## MnP-type RuP, at 8 GPa
PBEsol results
density of states N(E) averaged over approximately E_F ± 0.2 eV: 0.499 states/eV per atom

## Rb2MgHgF6 in Fm-3m
G0W0+BSE results
E_B of the lowest-lying direct exciton: 2.156 eV
real part of the complex refractive index at 589 nm with excitonic effects: 1.496

## intermetallic Mn₃PtPdNi₇ in Pmmm, no. 47, at 3 GPa
PET-OMat-S (machine-learned potential) results
atomic volume: 12.0 A^3/atom

## Sn3Ge2Si3 in P3m1
r²SCAN+rVV10 results
density of states N(E) averaged over approximately E_F ± 0.2 eV: 0.148 states/eV per atom

## BaFeSeO₆ in P312, no. 149, on the lattice of BaFeTeO6
r2SCAN results
G_VRH: 46.70 GPa
E_VRH: 117.4 GPa
elastic stiffness constant C11: 195.9 GPa
elastic stiffness constant C12: 62.26 GPa
elastic stiffness constant C13: 32.00 GPa
elastic stiffness constant C33: 114.9 GPa

## NbFe₆Ge₄Si₂ in P6/mmm, no. 191
HSE12s results
remark: doubtful: this method may have relaxed the cell to another structure than the given one
atomic volume: 14.4 A^3/atom

## intermetallic Zr₂Pt₂GaAl in P6̄m2, no. 187
r2SCAN results
ΔH_f: -1.02 eV/atom

## Ag₂TeI₆ in R3̄, no. 148
rVV10 results
remark: doubtful
electron effective mass m*: 0.79 m0

## SrZnGe₂O₆ in R3̄, no. 148
HSE06 results
atomic volume: 13.2 A^3/atom

## barium copper oxide (Ba₄CuO₅) in I4/m, no. 87
HSE06 results
theoretical band gap E_g: 2.81 eV

## orthorhombic CuGeO₃
r²SCAN+D3(BJ) results
total magnetic moment per atom: 0.20 μ_B/atom

## neptunium telluride (NpTe) in Pm3̄m, no. 221
r2SCAN results
total magnetic moment per atom: 2.50 μ_B/atom

## Cs₂KCoC₆N₆ in Fm3̄m, no. 225
PBEsol+DMFT results
max. long-lived d moment (PM state): 0.000 μ_B
largest instantaneous d-shell magnetic moment: 1.256 μ_B

## intermetallic Co₃Al₄ in I4/mmm, no. 139
SOGGA results
density of states N(E) averaged over approximately E_F ± 0.2 eV: 0.669 states/eV per atom
spin polarization near the Fermi level: -33.83 %
highest spin magnetic moment among all atomic sites: 1.001 μ_B

## strontium bismuth selenide (Sr₄Bi₂Se) in I4/mmm, no. 139
PBEsol results
G_VRH: 10.93 GPa
E_VRH: 29.40 GPa
Poisson's ratio ν_H in the Hill approximation: 0.345

## Ge₃SSe₃Te₂ in P3m1, no. 156, -3.6% biaxial strain in the (0001) plane, other dimensions held
r²SCAN+D3(BJ) results
density of states N(E) averaged over approximately E_F ± 0.2 eV: 0.454 states/eV per atom
strain energy per atom: 26.19 meV per atom
average in-plane stress (tensile positive): -5.348 GPa

## cadmium hafnium nitride (CdHfN₂) in I4₁/amd, no. 141
LAK results
remark: doubtful: it includes the strain energy of another functional's geometry
ΔH_f: -0.91 eV/atom

## intermetallic Pt₅Al₃ in Pbam, no. 55
PET-OMAD-S (machine-learned potential) results
G_VRH: 71.00 GPa
E_VRH: 191.2 GPa
Poisson's ratio ν_H in the Hill approximation: 0.346
longitudinal acoustic velocity (polycrystalline average): 4.445 km/s
isotropic aggregate V_S: 2.156 km/s
Debye temperature (elastic): 296.8 K

## H3CdSI3 in P1
rev-vdW-DF2 results
remark: doubtful
hole eff. mass (directional harmonic avg.): 0.981 m0

## α-NbO2 in I41/a, +0.5% biaxial strain in the (001) plane
MACE-MPA-0 (machine-learned potential) results
strain energy per atom: 0.526 meV per atom
average in-plane stress (tensile positive): 1.379 GPa

## cadmium arsenide (CdAs₂) in I4₁22, no. 98, +1.6% biaxial strain in the (100) plane, other dimensions held
HSE06 results
average nearest-neighbor distance: 2.544 Å
shortest bond length from As to its first coordination sphere: 2.438 Å
longest As–X distance (X = first-shell neighbor): 2.762 Å

## lithium molybdenum telluride (Li₂MoTe₄) in I4̄2m, no. 121
PBEsol+DMFT results
max. long-lived d moment (PM state): 0.025 μ_B
largest instantaneous d-shell magnetic moment: 1.786 μ_B

## intermetallic U₂Cu₂In in P4/mbm, no. 127
PBEsol results
remark: not the ground state
crystal density: 12.34 g/cm3
average nearest-neighbor distance: 2.695 Å
lattice parameter a: 8.254 Å
lattice parameter c: 2.837 Å
average Cu-site bond length (9 nearest neighbors): 2.808 Å

## V₃Al₂C₂N₃ in R3m, no. 160
N12 results
density of states N(E) averaged over approximately E_F ± 0.2 eV: 0.402 states/eV per atom